| Crystal | Symmetry | System | Theory | Result | experiment |
|---|---|---|---|---|---|
| RhOSe | No. 62 | - | r2SCAN+rVV10 | magnetic moment 0.0 μB per atom | - |
| alpha-Ga2O3 | R-3c | no spin | r2SCAN+rVV10 | formation energy -2.1 eV per atom | Ga2O3 (β, C2/m): formation enthalpy = -260.3 kcal/mol (298 K) |
| K2SnTe3 | No. 12 | - | r2SCAN | density 3.55 g/cm³; energy above competing phases 96 meV/atom; cohesive energy 2.71 eV/atom | - |
| BaCuTiTe3(011) surface | No. 63 | - | PBEsol | work function 4.1 eV | - |
| MnPt2AsF3 | No. 2 | - | r2SCAN+rVV10 | density 8.77 g/cm³; energy above competing phases 70 meV/atom; cohesive energy 4.76 eV/atom; states at Fermi level 0.26 per eV per atom | - |
| Sr4Ti3VN8 | No. 99 | u: 4.9, double counting: fixed, bands: pbesol, kelvin: 600 | PBEsol+DMFT at 600 K with U = 4.9 eV and a fixed double counting | magnetic ions' share of the states at the poorer edge of the gap by DMFT, taken as 0 if there is no gap or a wide band sets it 0.00 % | - |
| AcCuO3 | Pm-3m | - | r2SCAN+U | bulk modulus 169 GPa | - |
| RbTiTe2 | No. 166 | double counting: fixed, bands: r2scan, kelvin: 600 | r2SCAN+DMFT at 600 K with a fixed double counting | magnetic ions' share of the states at the poorer edge of the gap by DMFT, taken as 0 if there is no gap or a wide band sets it 0.00 % | - |
| Ni(SCN)2 | No. 12 | - | r2SCAN+rVV10 | density 2.66 g/cm³; energy above competing phases 312 meV/atom; cohesive energy 5.04 eV/atom | - |
| V2Cr3Si | No. 164 | - | r2SCAN | formation energy -0.2 eV per atom | - |
| Au4Bi2S | No. 11 | - | r2SCAN+rVV10 | magnetic moment 0.0 μB per atom | - |
| Sn2NbTe6 | P63/mmc | - | r2SCAN+rVV10 | density 6.53 g/cm³; energy above competing phases 113 meV/atom; cohesive energy 3.42 eV/atom; states at Fermi level 0.46 per eV per atom | - |